First-principles data

Formula	Space group	Case	Method	Result	measured
Mg2LaZnP3	P63/mmc	-	PET-MAD-S 1.6 (machine-learned potential)	volume per atom 22.8 Å³/atom	-
Ru2Ni4AlGe5	I4/mmm, No. 139	-	DFT (r2SCAN)	theoretical density 8.992 g cm⁻³; average nearest-neighbor distance 2.525 Å; lattice parameter a 4.230 Å; lattice constant c 17.07 Å; average distance between Al and its 14 nearest neighbours 2.688 Å; average distance between Ge and its 14 nearest neighbours 2.724 Å	-
Ba2PbS3	P-3m1, No. 164	-	SCAN+rVV10	E_f -1.84 eV/atom	-
Zn5S3Te2	C2	-3% uniaxial strain along [010]	DFT (LDA)	strain energy 3.323 meV/atom; σ_uniaxial (tensile > 0) -1.559 GPa	-
alpha-cristobalite silica	-	+1% biaxial strain in the (001) plane, other dimensions held	DFT (LDA)	calculated electronic band gap 5.39 eV	unstrained SiO2 (phase not stated): band gap 9.0 eV (indirect)
V5Mo3	Cmmm, No. 65	-	r²SCAN+SOC	volume per atom 14.1 Å³/atom	-
KGaGeSe3S	P1, No. 1	-	PET-OMAD-S+D3(BJ) (machine-learned potential)	volume per atom 26.2 Å³/atom	-
calcium magnesium silicide	F-43m, No. 216	-	PBEsol+D3	Poisson's ratio (Hill) 0.223; vL (polycrystal) 6.575 km s⁻¹; aggregate shear-wave velocity VS 3.928 km s⁻¹; Debye temperature from elastic constants 446.6 K	-